crystal; case; theory; remark; out-of-plane IR intensity per cell [km/mol]
amorphous SiO2 with 4.1 OH per nm²; "band of the Si-O stretch of OH bonded to Si (mixed with the motion of the slab's own bonds; the higher in wavenumber of 2 such; one mode per cell) at the reacting site before the step O-H* + Si2Cl6 → O-Si(SiCl3)Cl2* + HCl (SiCl3 = trichlorosilyl), 1.5 nm² cell"; DFT (PBEsol); "not checked against measurements; one small patch, and a learned potential made the glass"; 52
(2×1)-reconstructed Si(100) surface with each dimer capped by one NH₂ and one H and all NH₂ on the same side of the row; "band of the rock of CH3 bonded to Si (the highest in wavenumber of 3 such; 3 modes per cell) at the reacting site after the step N-H* + SiMe3(NMe2) → N-SiMe3* + HNMe2, 1.2 nm² cell"; DFT (PBEsol); "not checked against measurements; the product may have lower forms"; 45
clean AlAs(110); band of the symmetric C-H stretch of CH3 bonded to C (3 modes per cell) at the reacting site after the step AsH2C(CH3)3(g) → AsHC(CH3)3* + H* (at two bonded surface atoms (bare Al and bare As)), 1.4 nm² cell; r2SCAN+rVV10; "not checked against measurements; the product may have lower forms"; 45
β-Si3N4(0001) with 6.0 NH2 and 6.0 NH per nm²; "band of the symmetric C-H stretch of CH3 bonded to C (mixed with the symmetric C-H stretch of CH2 bonded to two C; one mode per cell) at the reacting site after the step N-H* + Si(nPr)Cl3 → N-Si(nPr)Cl2* + HCl, 1.5 nm² cell"; r2SCAN+rVV10; "not checked against measurements; the product may have lower forms"; 8.1
HfO₂(-111) (monoclinic, hydroxylated, terminal OH 2.3/nm², bridging OH 2.3/nm²); "band of the skeletal bend at W bonded to five F and two O (mixed with the skeletal bend at Hf bonded to F and six O; the 3rd highest in wavenumber of 3 such; one mode per cell) at the reacting site after the step O-H* + WF6 → O-WF5* + HF, 1.3 nm² cell"; r2SCAN+rVV10; "not checked against measurements; the product may have lower forms; less sure, as it couples to atoms that were held"; 15